Simulation summary

Task: estimate the r²SCAN result for InPd₂Mg₃La₃ (No. 189).
Answer: width of hyperbolic range 0.00 eV and mean interband ε2 from 800 to 2500 nm 44

Task: estimate the r²SCAN result for RhCaSbO₆ (No. 163).
Answer: site moments (Rh) 0.85 μB